* CdHgSSe (P3m1): SG4 Hill-averaged shear modulus GH 14.32 GPa, polycrystalline Young's modulus (Hill) 39.52 GPa, c11 74.96 GPa, c12 47.82 GPa, c13 40.41 GPa
* CaMg14Hf (P-6m2, #187), Li-on-Mg substitution (LiMg) (next to 2 Ca and 10 Mg), substitution level 1/28: r2SCAN+SOC (remark: doubtful: it includes the strain energy of another functional's geometry) ΔE_sub 0.00 eV
* Ga5Al2Sb7 (I-4m2, #119), Sn-on-Sb substitution (SnSb) (site 4 of 4), x_Sn = 14.3%: HSE06 calculated electronic gap between occupied and empty levels 0.000 eV
* In3Se2S (C2/m, #12), neutral S on the Se site (SSe) (site 2 of 2), 36-atom supercell: r2SCAN+D3(BJ) avg. 1NN radial relaxation around the defect (+ outward, − inward) -0.045 Å, maximum displacement of a host atom from its unrelaxed position 0.050 Å
* Ti2RhNiSb2 (R3m), (11-20) surface, 8.4 Å film: r2SCAN (remark: doubtful: it includes the strain energy of another functional's geometry) γ_surf 1.32 J/m²
* Ba2HgO2Br2 (C2/m), (010) surface, 6.4 Å film: r2SCAN conduction band minimum below the vacuum level 1.63 eV
* PdNi, film, in (11-20) orientation,, thickness ~8 Å, Pt replacing the outermost Pd atoms: PBEsol N(E) within ~0.2 eV of EF 1.688 states/eV per atom, spin polarisation in the vicinity of the Fermi level -64.30 %, largest on-site spin moment 0.904 μ_B
* MgZnGa4O8 (R3m, #160), Al-on-Ga substitution (AlGa) (4-fold site), substitution level 1/16: evGW@r2SCAN calculated largest eigenvalue gap in the neighborhood of the Fermi level 5.262 eV, calculated electronic gap between occupied and empty levels 5.262 eV [expt.: undoped Zn0.5Mg0.5Ga2O4 (alloy, spinel, Fd-3m): optical gap 4.75 eV (single crystal, optical absorption)]
* Hf6Ti6AlIn3 (Fmm2, #42): PBEsol N(E) within ~0.4 eV of EF 1.007 states/eV per atom, mixing energy relative to Hf3Ti3Al2 and Hf3Ti3In2 in the Pmm2 structure 3.056 meV/atom
* In4AlN2As3 (R3m, #160): HSE06 calculated energy band gap 0.00 eV
* Cs2AuH5 (I4mm): SevenNet-l3i5 (machine-learned potential) bulk modulus B0 10 GPa
* Cs2MgPbP2 (P-4m2, #115): WC calculated energy band gap 0.00 eV